Crystal; Symmetry; System; Method; Remark; Result
tetragonal YScInAl; P4mm; neutral scandium vacancy, 32-atom cell; r2SCAN meta-GGA; -; density of states within about 0.4 eV of the Fermi energy 0.556 states/eV per atom
hexagonal TiNb2N3; P-6m2; hydrogen substitutional on nitrogen (site 2 of 3), 5.56% H; mBEEF; -; density of states within about 0.4 eV of the Fermi energy 0.368 states/eV per atom
tetragonal Hf2Si; I4/mcm; chromium substitutional on hafnium, 1 in 16; N12; -; density of states within about 0.4 eV of the Fermi energy 0.506 states/eV per atom
hexagonal Fe6BSiGe; P-6; -; WC; -; "density of states within about 0.4 eV of the Fermi energy 0.689 states/eV per atom; spin polarization ratio near the Fermi energy -41.58 %; largest atomic spin magnetic moment 2.169 Bohr magnetons; magnetocrystalline anisotropy energy E_MCA (positive favors an easy axis) 0.008 meV atom⁻¹; magnetocrystalline anisotropy energy density (positive for an easy axis) 0.114 MJ/m³; element-resolved orbital moment for the most magnetic element 0.060 Bohr magnetons"
tetragonal CaCu6Si2; P4/mmm; neutral silicon-on-copper antisite (6-fold site), 36-atom cell; HSE06 hybrid DFT; -; density of states within about 0.4 eV of the Fermi energy 0.233 states/eV per atom
monoclinic HfPTe; C2/m; neutral native phosphorus interstitial, 30-atom cell; r2SCAN meta-GGA; -; density of states within about 0.4 eV of the Fermi energy 0.230 states/eV per atom
hexagonal CaIr2Al9; P6/mmm; copper substitutional on iridium, 16.7% Cu; r2SCAN meta-GGA; -; density of states within about 0.4 eV of the Fermi energy 0.236 states/eV per atom
trigonal ordered Zr0.25Ti0.75Sb0.5P0.5; P3m1; neutral phosphorus vacancy (next to 6 Ti), 32-atom cell; r2SCAN meta-GGA; -; density of states within about 0.4 eV of the Fermi energy 0.546 states/eV per atom
CuAl2-type Ta2Ni; -; lithium substitutional on nickel, 25% Li; DFT-LDA; -; density of states within about 0.4 eV of the Fermi energy 0.968 states/eV per atom
orthorhombic Ta4Mo3Ir; Pmmm; hafnium substitutional on tantalum (next to 4 Ir and 4 Mo), 25% Hf; HSE06 hybrid DFT; doubtful: the average over energy may be far from the value at the Fermi level itself, and can even change the other way; density of states within about 0.4 eV of the Fermi energy 0.503 states/eV per atom
triclinic Hf2Mo2C3; P-1; -; DFT (PBEsol); -; density of states within about 0.4 eV of the Fermi energy 0.398 states/eV per atom
trigonal Pt2AuZn7; P3m1; aluminum substitutional on platinum (8-fold site), 1 in 6; HSE06 hybrid DFT; doubtful; density of states within about 0.4 eV of the Fermi energy 0.249 states/eV per atom
MnIr3Al2; P4/mmm; -; DFT-LDA; -; "density of states within about 0.4 eV of the Fermi energy 0.442 states/eV per atom; largest atomic spin magnetic moment 3.205 Bohr magnetons"
Sc2PTe2; -; Cl substituting for Te in a sheet, 4.17% Cl; HSE06 hybrid DFT; -; density of states within about 0.4 eV of the Fermi energy 0.186 states/eV per atom
monoclinic Sc4Te4Se; C2/m; iodine substitutional on tellurium (5-fold site), 1 in 12; DFT (PBEsol); -; density of states within about 0.4 eV of the Fermi energy 0.454 states/eV per atom
monoclinic Ag5Al6; C2/m; germanium substitutional on aluminum (next to 2 Ag and 10 Al), 1 in 18; HSE06 hybrid DFT; -; density of states within about 0.4 eV of the Fermi energy 0.250 states/eV per atom